Calculated properties

We ran rev-vdW-DF2 on the reaction W(CH3)4* → W(CH3)3* + CH3* on W(110) (remark: this method missed its lab check) and found that its activation barrier from the adsorbed reactant is 0.05 eV.

We ran optB88-vdW//rev-vdW-DF2 on the decomposition of SiHF* into SiH* and F* over the Mo/Si-terminated (110) facet of MoSi₂ in its tetragonal phase (remark: the same calculation in rev-vdW-DF2 missed its lab check) and found that its activation barrier from the adsorbed reactant is 0.77 eV.

We ran rev-vdW-DF2 on the reaction CHCHCHCCH* → CHCCHCHC* + H* on Ru(10-11) (remark: this method missed its lab check) and found that its activation barrier from the adsorbed reactant is 0.37 eV.

When the dissociation step *C₂H₅ → *CH₃ + *CH₂ on the (211) facet of Ir is calculated with RPBE//rev-vdW-DF2, the activation barrier from the adsorbed reactant is 1.08 eV.

We ran RPBE//rev-vdW-DF2 on the reaction Ti(CH3)2Cp2* → Ti(cyclo[CCHCHCHCH])(CH3)2(Cp)* + H* on Si-terminated C49-TiSi2(021) (axes a < c < b) (remark: the barrier may be far too high, as the path may not begin at the reactant's lowest pose) and found that its activation barrier from the adsorbed reactant is 1.83 eV and its energy of the transition state relative to the gas-phase reactant is 1.83 eV.

When the reaction Ti(N(CH3)2)Cl* → Ti(N(CH3)2)* + Cl* on N/Ti-terminated TiN(100) is calculated with optB88-vdW//rev-vdW-DF2 (remark: the same calculation in rev-vdW-DF2 missed its lab check), the activation barrier from the adsorbed reactant is 1.58 eV.

We ran RPBE//rev-vdW-DF2 on the dissociation of adsorbed NH₂NH into adsorbed NH₂N and H on Mo/N-terminated β-Mo₂N(001) and found that its activation barrier from the adsorbed reactant is 1.34 eV.

We ran RPBE//rev-vdW-DF2 on the reaction Rh(CH2CHCH2)2* → Rh(CH2CHCH2)(CH2CHCH)* + H* on Rh(211) and found that its activation barrier from the adsorbed reactant is 0.54 eV.

We ran RPBE//rev-vdW-DF2 on hydrogen transfer from adsorbed BHOCH(CH₂N(CH₃)₂)(CH₃) to the Ni(111) surface leaving adsorbed BOCH(CH₂N(CH₃)₂)(CH₃) and found that its activation barrier from the adsorbed reactant is 0.10 eV.

We ran r²SCAN+rVV10//rev-vdW-DF2 on AlHCl₂* dissociation to AlCl₂* + H* on the Al₃Sc(111) surface exposing both Al and Sc (remark: the same calculation in rev-vdW-DF2 missed its lab check; the top lies below the separated reactants or products) and found that its activation barrier from the adsorbed reactant is -0.03 eV and its energy of the transition state relative to the gas-phase reactant is -1.82 eV.

We ran rev-vdW-DF2 on the reaction Mo(CO)6* → Mo(CO)5* + CO* on Si-terminated Mo3Si(110) (remark: this method missed its lab check) and found that its activation barrier from the adsorbed reactant is 0.71 eV and its energy of the transition state relative to the gas-phase reactant is 0.32 eV.

When the reaction AlH3I* → AlH3* + I* on Al-terminated γ-TiAl(110) is calculated with optB88-vdW//rev-vdW-DF2 (remark: the same calculation in rev-vdW-DF2 missed its lab check; a bond is so stretched that an adsorbate may be little more than its pieces), the activation barrier from the adsorbed reactant is 0.53 eV.

When the reaction AlCl3* → AlCl2* + Cl* on Al-terminated θ-CuAl2(001) precovered with 15.7 Al per nm² (1.46 nm² cell) is calculated with optB88-vdW//rev-vdW-DF2 (remark: the same calculation in rev-vdW-DF2 missed its lab check on clean surfaces' barriers), the activation barrier from the adsorbed reactant is 0.23 eV, the energy of the transition state relative to the gas-phase reactant is -1.46 eV and the energy of the transition state less that on the clean surface, both relative to the gas is 0.18 eV.

When AlHF₂* dissociation to AlF₂* + H* on the NiAl(110) surface exposing both Al and Ni is calculated with rev-vdW-DF2 (remark: this method missed its lab check), the activation barrier from the adsorbed reactant is 0.05 eV and the energy of the transition state relative to the gas-phase reactant is -1.85 eV.

When the surface reaction CH₃CH₂CH₂_ads → CH₃CH₂CH_ads + H_ads on single-crystal Mo(110) is calculated with r²SCAN+rVV10//rev-vdW-DF2 (remark: the same calculation in rev-vdW-DF2 missed its lab check), the activation barrier from the adsorbed reactant is 0.63 eV.

When the reaction HCN* → CH* + N* on Si-terminated NbSi2(10-12) is calculated with rev-vdW-DF2 (remark: this method missed its lab check; the barrier may be far too high, as the path may not begin at the reactant's lowest pose), the activation barrier from the adsorbed reactant is 0.93 eV and the energy of the transition state relative to the gas-phase reactant is -1.25 eV.

We ran r²SCAN+rVV10//rev-vdW-DF2 on the (CH₃)₂NNH₂* fragmentation step giving N(CH₃)₂* + NH₂* on a HfN(100) slab with an Hf/N mixed termination (remark: the same calculation in rev-vdW-DF2 missed its lab check; the program warned about an electronic state) and found that its activation barrier from the adsorbed reactant is 0.29 eV and its energy of the transition state relative to the gas-phase reactant is -1.34 eV.

When the CHNH* fragmentation step giving CH* + NH* on a NiSi(111) slab with an Ni/Si mixed termination is calculated with RPBE//rev-vdW-DF2, the activation barrier from the adsorbed reactant is 1.06 eV.

When the reaction HN(CH3)2* → N(CH3)2* + H* on Ni-terminated δ-Ni2Si(100) (axes b < a < c) is calculated with RPBE//rev-vdW-DF2, the activation barrier from the adsorbed reactant is 1.75 eV and the energy of the transition state relative to the gas-phase reactant is 0.98 eV.

When the reaction Ta(N(CH3)2)3N* → Ta(N(CH3)2)3* + N* on N-terminated ε-TaN(10-11) is calculated with r²SCAN+rVV10//rev-vdW-DF2 (remark: the same calculation in rev-vdW-DF2 missed its lab check; a lower path, on which other bonds change too, may exist), the activation barrier from the adsorbed reactant is 2.27 eV.

We ran rev-vdW-DF2 on CH₃C(C)CH(ads) → CH₃CC(ads) + CH(ads) on RuAl(100) with Al termination (remark: this method missed its lab check) and found that its activation barrier from the adsorbed reactant is 1.71 eV.

When AlH₃Br* → AlH₃* + Br* on the Al-terminated Al₃Ta(110) surface is calculated with rev-vdW-DF2 (remark: this method missed its lab check), the activation barrier from the adsorbed reactant is 0.12 eV.

When CH(ads) → C(ads) + H(ads) on CoSi₂(110) with Co/Si termination is calculated with optB88-vdW//rev-vdW-DF2 (remark: the same calculation in rev-vdW-DF2 missed its lab check), the activation barrier from the adsorbed reactant is 1.80 eV.

When the surface reaction CH₃NHCH_ads → CH₃NHC_ads + H_ads on single-crystal Co(0001) is calculated with optB88-vdW//rev-vdW-DF2 (remark: the same calculation in rev-vdW-DF2 missed its lab check), the activation barrier from the adsorbed reactant is 0.16 eV.

We ran RPBE//rev-vdW-DF2 on the surface reaction CF₃C(O)₂CHC(CF₃)O_ads → CF₂C(O)CHC(CF₃)(O)O_ads + F_ads on single-crystal Cu(111) and found that its activation barrier from the adsorbed reactant is 1.15 eV.

We ran rev-vdW-DF2 on the reaction HF* → F* + H* on Al/Co-terminated CoAl(110) (remark: this method missed its lab check) and found that its activation barrier from the adsorbed reactant is 0.13 eV and its energy of the transition state relative to the gas-phase reactant is -0.12 eV.